{"formula": "SrNi₂TeO₆", "sg": "R3", "xc": "r2SCAN+U", "electron band mass [m_e]": 0.46}
{"formula": "Ba₃MnSn₂O₉", "sg": "P3̄m1", "xc": "r2SCAN+U", "electron band mass [m_e]": 0.59}
{"formula": "Cs₂Ga₆Ge₃S₁₄", "sg": "P3̄m1", "xc": "r2SCAN+rVV10", "electron band mass [m_e]": 0.50}
{"formula": "Sr₁₂Mn₆O₂₃", "sg": "P1̄", "xc": "r2SCAN+U", "electron band mass [m_e]": 0.59}